{"formula": "MgCd2Hg2S5", "sg": "R3m", "xc": "DFT-LDA", "harmonic average of the effective mass of holes over crystal directions [m0]": 0.132}
{"formula": "Rb2BiIO6", "sg": "Fm-3m, #225", "xc": "DFT-LDA", "remark": "doubtful", "harmonic average of the effective mass of holes over crystal directions [m0]": 1.081}
{"formula": "La2YF3At6", "sg": "Cm, #8", "xc": "r2SCAN+rVV10", "harmonic average of the effective mass of holes over crystal directions [m0]": 0.516, "enthalpy of mixing ΔH_mix from the R3m end members LaFAt2 and YFAt2 [meV/atom]": 3.955}
{"formula": "Sr3AlPO3", "sg": "P63/mmc", "xc": "r²SCAN", "remark": "doubtful", "harmonic average of the effective mass of holes over crystal directions [m0]": 1.112}
{"formula": "BiSbTe2I2", "sg": "Pm, #6", "xc": "r2SCAN+D3(BJ)", "harmonic average of the effective mass of holes over crystal directions [m0]": 0.746}
{"formula": "Sc2SnS4 (scandium tin sulfide)", "sg": "C2/m, #12", "xc": "HISS", "harmonic average of the effective mass of holes over crystal directions [m0]": 0.404}
{"formula": "Ba4P2S", "sg": "Cmce, #64", "xc": "GGA-PBEsol", "harmonic average of the effective mass of holes over crystal directions [m0]": 0.457, "max. Γ phonon freq. (computed cell) [cm^-1]": 297.5}
{"formula": "Na2ZrCl6 (sodium zirconium chloride)", "sg": "R-3, #148", "xc": "DFT-LDA", "harmonic average of the effective mass of holes over crystal directions [m0]": 0.951, "polycrystalline shear modulus in the Voigt-Reuss-Hill approximation [GPa]": 11.00, "modulus of elasticity (Hill average) [GPa]": 28.19, "stiffness matrix element C11 [GPa]": 40.88, "stiffness matrix element C12 [GPa]": 16.18}
{"formula": "BeCdSi2P4", "sg": "I-4, #82", "xc": "r²SCAN", "harmonic average of the effective mass of holes over crystal directions [m0]": 0.322}
{"formula": "MgV2F6 (magnesium vanadium fluoride)", "sg": "C2/m, #12", "xc": "r2SCAN+D3(BJ)", "remark": "not the ground state; doubtful", "harmonic average of the effective mass of holes over crystal directions [m0]": 6.428}
{"formula": "NaAlSnS4 (sodium aluminum tin sulfide)", "sg": "I-4, #82", "xc": "HISS", "remark": "doubtful", "harmonic average of the effective mass of holes over crystal directions [m0]": 1.101}
{"formula": "Rb2MgO2 (rubidium magnesium oxide)", "sg": "Ibam, #72", "xc": "AM05", "harmonic average of the effective mass of holes over crystal directions [m0]": 2.101}
{"formula": "K3RbBeAs2 (potassium rubidium beryllium arsenide)", "sg": "R3m, #160", "xc": "r²SCAN", "remark": "doubtful", "harmonic average of the effective mass of holes over crystal directions [m0]": 2.559}
{"formula": "WMoO6 (tungsten molybdenum oxide)", "sg": "R3m, #160", "xc": "N12", "remark": "doubtful", "harmonic average of the effective mass of holes over crystal directions [m0]": 1.844}
{"formula": "Cd3BiI3 (cadmium bismuth iodide)", "sg": "Pm, #6", "xc": "r²SCAN", "harmonic average of the effective mass of holes over crystal directions [m0]": 0.131, "polycrystalline shear modulus in the Voigt-Reuss-Hill approximation [GPa]": 4.65, "modulus of elasticity (Hill average) [GPa]": 12.35, "polycrystalline Poisson's ratio ν (Hill average)": 0.328, "longitudinal sound velocity v_l (polycrystalline) [km/s]": 1.889}
{"formula": "NaLi2BiI6", "sg": "R3", "xc": "TASK", "harmonic average of the effective mass of holes over crystal directions [m0]": 1.637}
{"formula": "SrPbMg2O2S2", "sg": "P3m1, #156", "xc": "rVV10", "remark": "doubtful", "harmonic average of the effective mass of holes over crystal directions [m0]": 1.736}
{"formula": "Sr4ZnCdAs4 (strontium zinc cadmium arsenide)", "sg": "Cm, #8", "xc": "r²SCAN", "harmonic average of the effective mass of holes over crystal directions [m0]": 0.290}
{"formula": "Cs3NaAu4", "sg": "Pm-3m", "xc": "GGA-PBEsol", "harmonic average of the effective mass of holes over crystal directions [m0]": 0.377, "polycrystalline shear modulus in the Voigt-Reuss-Hill approximation [GPa]": 4.35, "modulus of elasticity (Hill average) [GPa]": 11.58, "stiffness matrix element C11 [GPa]": 28.96, "stiffness matrix element C12 [GPa]": 2.59}
{"formula": "Zn2HfO4 (zinc hafnium oxide)", "sg": "Cmmm, #65", "xc": "r²SCAN", "remark": "doubtful", "harmonic average of the effective mass of holes over crystal directions [m0]": 1.703}
{"formula": "CsMgAgO2", "sg": "Cmme", "xc": "optPBE-vdW", "harmonic average of the effective mass of holes over crystal directions [m0]": 0.742}
{"formula": "MgCdO2 (magnesium cadmium oxide)", "sg": "Pmmn, #59", "xc": "TASK", "harmonic average of the effective mass of holes over crystal directions [m0]": 1.268}
{"formula": "BaSc2Te4", "sg": "Cccm", "xc": "MS-B86bl", "harmonic average of the effective mass of holes over crystal directions [m0]": 1.117}
{"formula": "Cu2HgIn2SeS4", "sg": "Cm, #8", "xc": "HSE", "harmonic average of the effective mass of holes over crystal directions [m0]": 0.344, "enthalpy of mixing ΔH_mix from the Cm end members Cu2HgIn2S5 and Cu2HgIn2Se5 [meV/atom]": 4.066}
{"formula": "NaLi3HfS4 (sodium lithium hafnium sulfide)", "sg": "P-43m, #215", "xc": "AM05", "harmonic average of the effective mass of holes over crystal directions [m0]": 2.022, "polycrystalline shear modulus in the Voigt-Reuss-Hill approximation [GPa]": 8.98, "modulus of elasticity (Hill average) [GPa]": 23.59, "stiffness matrix element C11 [GPa]": 44.43, "stiffness matrix element C12 [GPa]": 9.33, "stiffness matrix element C44 [GPa]": 5.53}
{"formula": "Ag2CdGeTe4", "sg": "I-4, #82", "xc": "r²SCAN", "harmonic average of the effective mass of holes over crystal directions [m0]": 0.132}
{"formula": "MgAg2SiSe4", "sg": "I-42m, #121", "xc": "r²SCAN", "remark": "doubtful", "harmonic average of the effective mass of holes over crystal directions [m0]": 0.843}
{"formula": "LiCuAl2SeTe3", "sg": "P1", "xc": "DFT-LDA", "harmonic average of the effective mass of holes over crystal directions [m0]": 0.397}
{"formula": "Cd8SeTe7", "sg": "P-4m2, #115", "xc": "r2SCAN+D3(BJ)-ATM", "harmonic average of the effective mass of holes over crystal directions [m0]": 0.213}
{"formula": "Cs3RbPd2H8 (cesium rubidium palladium hydride)", "sg": "P-4, #81", "xc": "SOGGA", "remark": "doubtful", "harmonic average of the effective mass of holes over crystal directions [m0]": 8.286}
{"formula": "CaInSCl", "sg": "R3m, #160", "xc": "rVV10", "harmonic average of the effective mass of holes over crystal directions [m0]": 0.657, "polycrystalline shear modulus in the Voigt-Reuss-Hill approximation [GPa]": 11.59, "modulus of elasticity (Hill average) [GPa]": 30.01, "stiffness matrix element C11 [GPa]": 50.11, "stiffness matrix element C12 [GPa]": 17.72}
{"formula": "SrCd2TeO6", "sg": "R-3, #148", "xc": "HSE", "remark": "doubtful", "harmonic average of the effective mass of holes over crystal directions [m0]": 3.085}